Crystal, Space group, Functional, Result
Pb2MnFeO6, "I4mm, No. 107", r2SCAN+rVV10, density 8.78 g/cm³; E_coh per atom 4.72 eV per atom; Fermi-level density of states 0.34 per eV per atom
KMnO4, "I41/a, No. 88", HSE06, calculated bandgap 3.18 eV